DFT results

Calculations on Ba2WMoO8 in I-4 with vdW-DF-cx+U yield a volume of 16.5 Å³ per atom. Calculations on GaZnMg in I4mm with MACE-MPA-0 (machine-learned potential) yield a volume of 18.4 Å³ per atom. With PET-OMat-S (machine-learned potential), we obtain for PdCoSi in F-43m a longitudinal speed of sound in a polycrystal of 5.621 km/s, a transverse speed of sound in a polycrystal of 2.717 km/s and an elastic Debye temperature of 378.1 K. With PET-MAD-S 1.6 (machine-learned potential), we obtain for K2InCl5 in C2 a bulk modulus of 10 GPa.